HfIr3H (space group P4mm) by DFT (r2SCAN) => net spin moment 0.00 μB per atom
orthorhombic RaBaCe₂As₄ (space group Imma) by r²SCAN+rVV10 => net spin moment 0.00 μB per atom
Cu2WO4 (space group P-1) by DFT (r2SCAN) => net spin moment 0.00 μB per atom
tetragonal YPaO₄ (space group P4/mmm) by hybrid DFT (HSE06) => net spin moment 0.00 μB per atom
CuInGaPSe2 (space group Imm2) by r²SCAN+rVV10 => net spin moment 0.00 μB per atom
trigonal BiRh₃S₆ (space group P-31c) by r²SCAN+rVV10 => net spin moment 0.00 μB per atom
triclinic KAsP₂O₇ (space group P-1) by DFT (r2SCAN) => net spin moment 0.00 μB per atom
icosahedral boron arsenide (B₆As) by r²SCAN+rVV10 => net spin moment 0.00 μB per atom
monoclinic Li₃Nb₃MoRu₄Ge₄ (space group Cm) by hybrid DFT (HSE06) => net spin moment 0.00 μB per atom
orthorhombic TiTeSe₂O₈ (space group Ibca) by r²SCAN+rVV10 => net spin moment 0.00 μB per atom
orthorhombic Ge₃As₄ (space group Pnma) by hybrid DFT (HSE06) => net spin moment 0.00 μB per atom
tetragonal Ag₂GaAlTe₄ (space group I-4) by DFT (r2SCAN) => net spin moment 0.00 μB per atom
ScIn6Se2S6 (space group Fm-3m) by DFT (r2SCAN) => net spin moment 0.00 μB per atom
trigonal NaYCd₂Te₄ (space group P-3m1) by r²SCAN+rVV10 => net spin moment 0.00 μB per atom
rhombohedral Sc₃B₃N (space group R-3m) by DFT (PBEsol) => net spin moment 0.00 μB per atom
rhombohedral CuBe₂O₂F (space group R-3m) by r²SCAN+U => net spin moment 0.00 μB per atom
SrPtH4 (space group C2/c) by r²SCAN+rVV10 => net spin moment 0.00 μB per atom
tetragonal Mn₂B₂H (space group I4₁/amd) by DFT (r2SCAN) (remark: the magnetic order is undecided) => net spin moment 0.00 μB per atom
tetragonal Ti₆Os₅Zn (space group P4/mmm) by DFT (PBEsol) => net spin moment 0.00 μB per atom
BSCl (space group P63mc) by HSE06+D3 => net spin moment 0.00 μB per atom
orthorhombic HfCu₃ (space group Pmmn) by DFT (r2SCAN) => net spin moment 0.00 μB per atom
tetragonal MgCdIn₂ (space group P4/mmm) by r²SCAN+rVV10 => net spin moment 0.00 μB per atom
tetragonal ScTiGaAl₅ (space group P4/mmm) by DFT (r2SCAN) => net spin moment 0.00 μB per atom
orthorhombic CaWON₂ (space group Pna2₁) by DFT (r2SCAN) => net spin moment 0.00 μB per atom